{"formula": "gaseous GeF4", "case": "name: germanium tetrafluoride", "xc": "binary-encounter-Bethe (BEB) theory on G0W0 levels//ωB97X-D3(BJ)", "remark": "not checked against measurements", "total electron ionization cross section at 500 eV [Å²]": 4.24, "total electron ionization cross section at 1000 eV [Å²]": 2.71}